Simulation summary

PBE+D3(BJ) gives a free-standing 2D crystal of STeW [No. 12] (1 layer) an electron affinity (EA) of 3.42 eV.
DFT (PBE) gives the ordered Hf0.5Ti0.5O2 (100) surface [No. 12] (6.1 Å film) an electron affinity (EA) of 3.59 eV.
DFT (PBEsol) gives the ordered Sn0.5Ge0.5O2 (100) surface [No. 113] (6.9 Å film) an electron affinity (EA) of 6.23 eV.
r2SCAN meta-GGA predicts that a sheet of 2H-SnS2 [P-3m1] (2 layers) has an electron affinity (EA) of 5.16 eV. As measured, SnS2 (P-3m1) has an electron affinity of 4.16 eV (single crystal, 300 K, slight surface contamination, possible band bending, XPS and IPES).
HSE06 hybrid DFT gives the CuNaSe (100) surface [No. 129] (10.1 Å film) an electron affinity (EA) of 3.08 eV.
DFT (PBEsol) predicts that the (110) surface of dreyerite (BiO4V) (5.2 Å film) has an electron affinity (EA) of 4.53 eV.
DFT (PBEsol) gives the (11-20) surface of wurtzite SiGe [P63mc] (7.8 Å film, hydrogen-capped) an electron affinity (EA) of 3.15 eV.
DFT (PBE) gives the layered hexagonal AlN (0001) surface [No. 194] (6.3 Å film) an electron affinity (EA) of 2.23 eV. When AlN (P63mc) is measured, the electron affinity is 1.9 eV.
DFT (PBE) gives the (110) surface of thortveitite (O7Sc2Si2) (10.3 Å film) an electron affinity (EA) of 3.11 eV.
DFT (PBEsol) predicts that the MgO3Si (100) surface [No. 12] (15.5 Å film) has an electron affinity (EA) of 3.26 eV.
DFT (PBE) predicts that a free-standing 2D crystal of Bi3SbSe2Te4 (remark: doubtful) has an electron affinity (EA) of 4.72 eV.
PBEsol+D3(BJ) gives the In2NP (11-20) surface [No. 156] (7.6 Å film) an electron affinity (EA) of 4.51 eV.